{"formula": "the gas-phase dissociation SiMe3(nBu) → SiMe2(nBu) + CH3", "xc": "B2GP-PLYP-D3(BJ)//ωB97X-D3(BJ)", "remark": "not checked against measurements", "bond dissociation energy at 0 K [eV]": 3.87}
{"formula": "bare Si(100), with buckled dimers (p(2×2))", "case": "O atom (bonded to C, and to Si of the surface) of intact adsorbed HCOOH, coverage 0.85 per nm²", "xc": "r2SCAN+rVV10", "remark": "at best metastable, as a reacted form is lower", "bond distance R(O–C) [Å]": 1.47, "oxygen–silicon bond distance to the surface [Å]": 1.68, "z − z(top heavy atom of the adsorbate-free surface) [Å]": 1.3}
{"formula": "aqueous acid–base equilibrium [CdCl2(H2O)4] ⇌ [CdCl2(OH)(H2O)2]⁻ + H⁺ + H2O", "xc": "PBE0-D3(BJ)/SMD//B3LYP-D4 with 12 explicit outer waters", "remark": "the same calculation in ωB97M-V/SMD missed its lab check; the method's mean absolute error on like measurements is 2.2 log units", "pKa (25 °C)": 6.2}
{"formula": "bare amorphous Al2O3", "case": "Cl atom (bonded to Hf; Cl-Hf 2.36 Å) of intact adsorbed HfCl4, coverage 0.90 per nm²", "xc": "PBEsol ΔSCF on r2SCAN+rVV10 geometries", "remark": "its lab check passed, but had no case like this; one small patch, and a learned potential made the glass; at best metastable, as a reacted form is lower", "Cl 2p3/2 XPS binding energy referred to the vacuum level of the surface before adsorption and calibrated to a single measured peak [eV]": 204.70}
{"formula": "gaseous Ge2", "case": "name: digermanium", "xc": "ωB97M-V without VV10//ωB97X-D3(BJ)", "molecular dipole moment [D]": 0.00}
{"formula": "the aqueous equilibrium [Co(C3H2O4)(H2O)4] ⇌ [Co(C3H2O4)(OH)(H2O)3]⁻ + H⁺", "case": "ligand, in any protonation state: malonate", "xc": "r2SCAN-D4/SMD//B3LYP-D4 with no outer waters and a literature proton hydration energy", "remark": "the same calculation in ωB97M-V/SMD missed its lab check; the method's mean absolute error on like measurements is 4.0 log units", "pKa (25 °C)": 11.9}
{"formula": "an intermediate of the gas-phase ligand exchange MoF6 + BCl3 → MoClF5 + BCl2F", "case": "singlet, with both the old and the new bonds", "xc": "ωB97M-V//ωB97X-D3(BJ)", "remark": "not checked against measurements", "enthalpy minus the summed enthalpies of the isolated reactants, all at 298 K [kJ mol⁻¹]": 39.1}
{"formula": "reaction Ru(C2H5)Cp(CO)2* → RuCp(CO)2* + C2H5* on Ru(0001) precovered with 3.1 C2H5 per nm²", "case": "1.59 nm² cell", "xc": "rev-vdW-DF2", "remark": "the barrier may be too high, as the path starts above the reactants' lowest state", "dTS(Ru-C), breaking bond [Å]": 2.48, "magnitude of the imaginary vibrational wavenumber at the saddle point, slab kept rigid [cm⁻¹]": 303, "q_Bader(ads) at the TS [e]": -1.01, "ZPE difference between transition state and initial state [eV]": -0.12}
{"formula": "CuAu-ordered GaAlAs2", "sg": "P-4m2", "case": "Bi on Al's site, an ordered alloy", "xc": "DD-RSH-CAM", "emission FWHM at 300 K for hole capture in charge state 0 [eV]": 0.21}
{"formula": "α-cristobalite SiO2(101) with 4.9 NH2 per nm²", "case": "band of the symmetric N-H stretch of weakly hydrogen-bonded NH2 bonded to Si (the lower in wavenumber of 2 such; 4 modes per cell), 1.6 nm² cell", "xc": "rev-vdW-DF2", "remark": "one of several forms of this termination", "mean bond length ⟨r⟩ of the stretching bonds [Å]": 1.028}
{"formula": "gaseous SnI", "case": "name: tin monoiodide", "xc": "ωB97M-V//ωB97X-D3(BJ)", "energy of the relaxed cation relative to the cation at the neutral geometry [eV]": -0.03, "energy change on structural relaxation of the anion after vertical electron attachment [eV]": -0.18}
{"formula": "monoclinic HfO2", "sg": "P21/c", "case": "Si on Hf's site next to Sn on Hf's site, charge -2, C1 symmetry, local vibrational mode: the highest of 3, mainly a stretch of O-Si", "xc": "RPBE at r2SCAN's lattice", "remark": "its lab check passed, but had no case like this; the structure may be metastable in r2SCAN", "vibrational frequency in the harmonic approximation [cm⁻¹]": 920}
{"formula": "cubic nickel monoaluminide", "sg": "Pm-3m", "case": "freestanding 2.23-nm-thick (110)-oriented thin film, 11 atomic layers, 300 K, current along [001]", "xc": "RPBE on rescaled r2SCAN geometries", "remark": "not checked against measurements", "ballistic conductance per unit width at E − EF = -0.2 eV [G₀/nm]": 26.9, "ballistic conductance per unit width at E − EF = -0.1 eV [G₀/nm]": 26.3, "ballistic conductance per unit width at E − EF = +0.1 eV [G₀/nm]": 26.2, "ballistic conductance per unit width at E − EF = +0.2 eV [G₀/nm]": 25.1}
{"formula": "homogeneous gas reaction in which GeCl4 and SiH(CH3)3 swap ligands to yield GeHCl3 and SiCl(CH3)3", "xc": "transition-state theory with Eckart tunneling on PW6B95-D3(BJ)//ωB97X-D3(BJ)", "remark": "not checked against measurements", "base-10 logarithm of the limiting high-pressure rate constant k∞ in cm³ molecule⁻¹ s⁻¹ at 100 °C": -33.4, "base-10 logarithm of the limiting high-pressure rate constant k∞ in cm³ molecule⁻¹ s⁻¹ at 200 °C": -29.4, "base-10 logarithm of the limiting high-pressure rate constant k∞ in cm³ molecule⁻¹ s⁻¹ at 300 °C": -26.7, "base-10 logarithm of the limiting high-pressure rate constant k∞ in cm³ molecule⁻¹ s⁻¹ at 400 °C": -24.8}
{"formula": "the reactant complex of the gas-phase ligand exchange SiH(CH3)3 + AlCl3 → SiHCl(CH3)2 + Al(CH3)Cl2", "case": "singlet", "xc": "PBE0-D3(BJ)//ωB97X-D3(BJ)", "remark": "not checked against measurements", "enthalpy minus the summed enthalpies of the isolated reactants, all at 298 K [kJ mol⁻¹]": -65.0}
{"formula": "the gas-phase dissociative ionization e⁻ + Ir(CO)(NH3) → Ir(NH3)⁺ + CO + 2 e⁻", "xc": "B2GP-PLYP-D3(BJ)//ωB97X-D3(BJ)", "remark": "not checked against measurements", "thermodynamic threshold energy at 0 K [eV]": 10.61}
{"formula": "gallium phosphide", "case": "P vacancy defect (VP), charge -2, spin 1/2, about C2 symmetry, nucleus: P with 4 Ga at 2.36 to 2.39 Å, 6.39 Å from the atom with the most spin, mean of 2 alike", "xc": "DD-PBE0 on HSE06 geometries", "remark": "this charge is never the stable one; the isotropic part lacks core polarization", "isotropic hfcc a(³¹P) [MHz]": 69.2, "axial hyperfine parameter b of phosphorus-31 (with A∥ = a + 2b) [MHz]": 2.93}
{"formula": "a-InGaZnO4 at a low density of 5.24 g/cm³", "case": "H atom (neighbours Ga at 1.58 Å (which has 3 O); nearest O at 2.61 and 2.85 Å) at an O vacancy holding one H (charge +1; as H on metal; the missing O was bonded to 2 Ga and 1 Zn; nearest metals Ga at 1.8 Å, Ga at 2.1 Å, Zn at 2.7 Å, In at 3.6 Å and In at 3.9 Å)", "xc": "DFT-r2SCAN", "remark": "such values missed their lab check, which had only other elements; a learned potential made the glass", "²H quadrupolar coupling constant (C_Q) [MHz]": 0.082, "quadrupole asymmetry parameter η": 0.05}
{"formula": "β-silicon nitride", "case": "B-for-Si substitution (BSi), in its lowest form at each charge", "xc": "DFT-HSE06", "remark": "not checked against measurements", "lowest principal value of the elastic dipole tensor for q = -1, EF = E_VBM (positive = expansive) [eV]": -12.0, "P2 (principal elastic dipole components ordered P1 ≤ P2 ≤ P3, positive = expansive), q = -1, EF = E_VBM [eV]": -11.1, "highest elastic dipole principal value for the defect with charge -1, Fermi level at the top of the valence band (expansion positive) [eV]": -11.0}
{"formula": "COH_ads → CO_ads + H_ads on silicon-terminated tetragonal MoSi2(112)", "xc": "rev-vdW-DF2", "remark": "this method missed its lab check", "barrier height from the adsorbed reactant to the transition state [eV]": 0.85}
{"formula": "Pt(acac)2 adsorbed on bare Cu(111)", "case": "coverage 0.67 per nm², intact", "xc": "r2SCAN+rVV10", "shortest Pt(adsorbate)-Cu(surface) bond length [Å]": 2.95, "largest Δd(Pt-O) on adsorption [Å]": 0.013}
{"formula": "gas-phase reaction MoMeCl5 → MoCl5 + Me", "xc": "a collision-limit estimate on ωB97M-V//PBE0-D3(BJ)", "remark": "not checked against measurements; at the collision or kT/h limit", "upper-limit estimate of log10(k∞ / s⁻¹) at T = 200 °C": 13.0, "upper-limit estimate of log10(k∞ / s⁻¹) at T = 300 °C": 13.1}
{"formula": "antiparallel bilayer of WS2 in AbA BaB stacking", "case": "sites lettered from the bottom, anions in capitals", "xc": "DFT (LDA)", "remark": "not checked against measurements", "interlayer spacing d (between the facing atomic planes) [Å]": 2.947, "interlayer shear mode of rigid layers [cm⁻¹]": 20.1, "wavenumber of the rigid-layer breathing mode [cm⁻¹]": 31.8}
{"formula": "HfO2:Pr (6.25 cat%) in the monoclinic P21/c phase with compensating V_O on 1.56% of sites", "case": "stress-free, one quasi-random Hf30Pr2O63 cell", "xc": "DFT-r2SCAN", "remark": "not checked against measurements; 4f levels left out", "theoretical band-gap energy (counting any defect levels) [eV]": 4.04}
{"formula": "gas-phase association complex of MoCl5 and cyclo-(NHSiH2NHSiH2) preceding formation of Mo(NHSiH2NHSiH2Cl)Cl4", "case": "doublet; second reactant: a molecular model of a silazane ring of two Si; surface modeled: silicon nitride", "xc": "PBE0-D3(BJ)//ωB97X-D3(BJ)", "remark": "not checked against measurements; a structure keeps a stray imaginary mode", "enthalpy minus the summed enthalpies of the isolated reactants, all at 298 K [kJ mol⁻¹]": -91.9}
{"formula": "Sm substituting for Hf at the 180° domain wall on (010) in ferroelectric orthorhombic (Pca2_1) Hf0.5Zr0.5O2", "case": "with the tetragonal pattern reversed and the polar layers in register, which is locally Pbca, cations ordered in planes that alternate along c, charge -1, defect at (0, 0, 0) of the non-polar parent's cell, one defect per 53 Å² of wall, wall moving with oxygen crossing the cation plane", "xc": "r2SCAN on r2SCAN+rVV10 geometries", "remark": "not checked against measurements; uncorrected for its images' field, which can attract the wall", "barrier to the wall stepping through the defect in the more favorable direction [eV]": 0.848, "barrier to the wall stepping through the defect in the less favourable direction [eV]": 0.904, "overall DW propagation barrier across the defect site (easier direction) [eV]": 0.849, "maximum cumulative energy rise as the domain wall passes the defect, harder direction [eV]": 0.909}
{"formula": "octafluorocyclobutane adsorbed on bare rutile SnO2(110)", "case": "coverage 0.78 per nm², intact", "xc": "HSE06-D3//r2SCAN+rVV10", "remark": "not checked against measurements; depends on the slab's thickness", "ΔE_ads (negative means binding) [eV]": -0.54}
{"formula": "wurtzite gallium mononitride", "sg": "P63mc", "case": "technetium incorporated on the gallium sublattice, total magnetization (μB): 2 for q = +2, 1 for q = +1", "xc": "DFT-HSE06", "charge-state transition level (+2/+1) referenced to the VBM [eV]": 1.51, "charge-state transition level (+2/+1) under the CBM [eV]": 1.71}
{"formula": "gas-phase dissociation HiPr-amd → (CH3)2CHNC(CH3)NH + iPr", "case": "parent molecule: N,N'-diisopropylacetamidine", "xc": "B2GP-PLYP-D3(BJ)//ωB97X-D3(BJ)", "remark": "not checked against measurements", "bond dissociation energy at 0 K [eV]": 3.43}
{"formula": "graphite(0001)", "case": "one impact of a neutral 42 eV Ar atom, incident along the normal, on a line that passes 0.70 Å from C at the top and 0.72 Å from C at the top, slab at 0 K, depths below the host's highest atom, negative above it", "xc": "r2SCAN molecular dynamics", "remark": "one trajectory, not a mean", "depth coordinate of the projectile at time 63.3 fs [Å]": -0.18, "depth coordinate of the projectile at time 84.9 fs [Å]": -0.81, "depth coordinate of the projectile at time 97.4 fs [Å]": -1.44, "depth coordinate of the projectile at time 108.5 fs [Å]": -2.07, "depth coordinate of the projectile at time 119.3 fs [Å]": -2.68, "depth coordinate of the projectile at time 130.5 fs [Å]": -3.33}
{"formula": "H-terminated Si(001)-(2×1) apart from the reaction site, with one P atom in the nearest equivalent top-layer site not bonded to the reaction site", "case": "reaction Cl* + H* → HCl(g) (recombinative desorption) at the two atoms of one dimer (Si-Cl and Si-H), no H on P, 2.36 nm² cell", "xc": "r2SCAN+rVV10", "remark": "not checked against measurements; a bare dimer is flat rather than buckled in some state", "reaction energy to the separated products [eV]": 3.04, "E_rxn, adsorbed final state, no desorption [eV]": 2.89, "desorption energy of the gas-phase product [eV]": 0.15}
{"formula": "the reaction IrH(PF3)4* → IrH(PF3)3* + PF3* on Ir(111)", "xc": "rev-vdW-DF2", "remark": "this method missed its lab check; no saddle, as the path falls straight to the products; further bonds break past the saddle", "activation energy along the proposed path, from the adsorbed reactant [eV]": 0.13, "highest energy on the proposed pathway, relative to the vapour-phase reactant [eV]": -0.52}